Simulation summary

compound & system & method & remark & result \\
\hline
BF* → B* + F* on Mo(111) & - & r²SCAN+rVV10//rev-vdW-DF2 & the same calculation in rev-vdW-DF2 missed its lab check & activation energy from the adsorbed reactant 0.70 eV \\
surface reaction cyclo[CH$_2$CH$_2$CH$_2$CHCHCH](ads) → chd(ads) + H(ads) on Cu(111) & chd: 1,3-cyclohexadiene & rev-vdW-DF2 & this method missed its lab check & activation energy from the adsorbed reactant 0.87 eV \\
the reaction Ir(acac)(CO)2* → Ir(CH3C(O)CC(CH3)O)(CO)2* + H* on Ir(111) precovered with 7.4 Si per nm² & 1.61 nm² cell, acac: acetylacetonate & r²SCAN+rVV10//rev-vdW-DF2 & the same calculation in rev-vdW-DF2 missed its lab check on clean surfaces' barriers & activation energy from the adsorbed reactant 1.33 eV; transition-state level on the energy profile, with the gas-phase reactant as zero -1.46 eV; transition-state energy relative to that on the clean surface, both referenced to the gas phase 1.12 eV \\
the reaction CH3CH2CH2CH3* → CH3CH2CH2CH2* + H* on Ru/Si-terminated CsCl-type RuSi(110) & - & RPBE//rev-vdW-DF2 & the reactant is unbound in this method, so this means little & activation energy from the adsorbed reactant 1.28 eV \\
CH$_3$NCHC(CH$_2$)OH* -> CH$_3$NCHC(CH$_2$)O* + H* on δ-Ni$_2$Si(100) with Ni termination, in the b < a < c setting & - & rev-vdW-DF2 & this method missed its lab check & activation energy from the adsorbed reactant 0.83 eV; transition-state level on the energy profile, with the gas-phase reactant as zero -1.23 eV \\
the reaction CH2CHC* → CH2* + CHC* on Si-terminated PtSi(011) (axes b < a < c) & - & r²SCAN+rVV10//rev-vdW-DF2 & the same calculation in rev-vdW-DF2 missed its lab check & activation energy from the adsorbed reactant 1.60 eV \\
reaction SiH2Cl2* → SiH2Cl* + Cl* on Si-terminated CoSi2(111) precovered with 6.3 CH2CHCH2 per nm² & periodic surface cell of 1.12 square nanometres & optB88-vdW//rev-vdW-DF2 & the same calculation in rev-vdW-DF2 missed its lab check on clean surfaces' barriers; the surface itself rearranges; the layer rearranges into a higher form than its reference, and a lower one may exist; the search may have missed a lower arrangement of the layer; only an estimate, as no saddle converged & activation energy from the adsorbed reactant 7.02 eV; E$_a$,rev (from separately adsorbed products) 6.44 eV \\
H-transfer step from adsorbed CH$_3$CH(CH$_2$)OH to the Rh(111) surface, CH$_3$CH(CH$_2$)OH* → CH$_3$CH(CH)OH* + H* & - & optB88-vdW//rev-vdW-DF2 & the same calculation in rev-vdW-DF2 missed its lab check & activation energy from the adsorbed reactant 0.45 eV \\
the reaction SiBr2I2* → SiBr2I* + I* on Si-terminated tetragonal MoSi2(112) & - & rev-vdW-DF2 & this method missed its lab check; an adsorbate has partly split & activation energy from the adsorbed reactant 0.55 eV \\
decomposition of *COH to *OH and *C on O-modified Ru(0001) (O adatom coverage 9.8 nm⁻²) & periodic surface cell of 1.02 square nanometres & rev-vdW-DF2 & this method missed its lab check on clean surfaces' barriers; the barrier may be too high, as the path starts above the reactants' lowest state & activation energy from the adsorbed reactant 2.22 eV; E$_a$,rev (from separately adsorbed products) 1.14 eV; transition-state energy relative to that on the clean surface, both referenced to the gas phase 1.51 eV \\
H-transfer step from adsorbed CH$_3$C(CH)CH$_3$ to the Ni(111) surface, CH$_3$C(CH)CH$_3$* → CH$_3$C(C)CH$_3$* + H* & - & optB88-vdW//rev-vdW-DF2 & the same calculation in rev-vdW-DF2 missed its lab check & activation energy from the adsorbed reactant 0.28 eV \\
the reaction C2H2* → 2 CH* on N/Ti-terminated TiN(100) & - & rev-vdW-DF2 & this method missed its lab check & activation energy from the adsorbed reactant 1.44 eV; transition-state level on the energy profile, with the gas-phase reactant as zero 0.74 eV \\
CH$_3$NHCH$_2$* → CH$_3$NHCH* + H* on Al/Co-terminated CoAl(110) & - & r²SCAN+rVV10//rev-vdW-DF2 & the same calculation in rev-vdW-DF2 missed its lab check; the slab's lower magnetic state isn't used & activation energy from the adsorbed reactant 0.26 eV \\
SiH$_3$I* → SiH$_3$* + I* on Ni/Si-terminated NiSi(111) & - & rev-vdW-DF2 & this method missed its lab check; the saddle is mainly another motion than the bond's breaking & activation energy from the adsorbed reactant 0.20 eV; transition-state level on the energy profile, with the gas-phase reactant as zero -0.34 eV \\
reaction AlH2(acac)* → AlH(acac)* + H* on Al/Sc-terminated Al3Sc(111) & acac: acetylacetonate & optB88-vdW//rev-vdW-DF2 & the same calculation in rev-vdW-DF2 missed its lab check & activation energy from the adsorbed reactant 0.30 eV; transition-state level on the energy profile, with the gas-phase reactant as zero -1.54 eV \\
the reaction MoO(NH)(OH)Cl* → Mo(NH)(OH)Cl* + O* on Mo/N-terminated β-Mo2N(001) & - & rev-vdW-DF2 & this method missed its lab check; the program warned about an electronic state & activation energy from the adsorbed reactant 1.61 eV \\
the reaction SiClCH3* → SiCH3* + Cl* on Si-terminated Mo3Si(110) & - & optB88-vdW//rev-vdW-DF2 & the same calculation in rev-vdW-DF2 missed its lab check & activation energy from the adsorbed reactant 0.31 eV \\
decomposition of *CCCCC to *CCCC and *C over IrSi(011) with Si termination (axis convention b < a < c) & - & optB88-vdW//rev-vdW-DF2 & the same calculation in rev-vdW-DF2 missed its lab check & activation energy from the adsorbed reactant 1.24 eV \\
Ta(NH)I$_2$(ads) → Ta(NH)I(ads) + I(ads) on ε-TaN(10$\bar{1}$1) (N termination) & - & RPBE//rev-vdW-DF2 & - & activation energy from the adsorbed reactant 0.51 eV \\
scission of AlFI* into AlF* and I* on γ-TiAl(110) terminated by Al & - & rev-vdW-DF2 & this method missed its lab check & activation energy from the adsorbed reactant 0.28 eV \\
SiO* → O* + Si* on W(110) & - & r²SCAN+rVV10//rev-vdW-DF2 & the same calculation in rev-vdW-DF2 missed its lab check & activation energy from the adsorbed reactant 0.09 eV; transition-state level on the energy profile, with the gas-phase reactant as zero -3.84 eV \\
COH dissociation into OH and atomic C on the Al-terminated (001) surface of θ-CuAl$_2$ & - & RPBE//rev-vdW-DF2 & - & activation energy from the adsorbed reactant 0.52 eV \\
CH$_3$O* → HCHO* + H* on Al/Ni-terminated NiAl(110) & - & r²SCAN+rVV10//rev-vdW-DF2 & the same calculation in rev-vdW-DF2 missed its lab check & activation energy from the adsorbed reactant 1.21 eV \\
H atom transfer from adsorbed C$_2$H$_2$ to the Si-terminated NiSi$_2$(111) surface, leaving CHC* & - & r²SCAN+rVV10//rev-vdW-DF2 & the same calculation in rev-vdW-DF2 missed its lab check & activation energy from the adsorbed reactant 1.67 eV; transition-state level on the energy profile, with the gas-phase reactant as zero -0.46 eV \\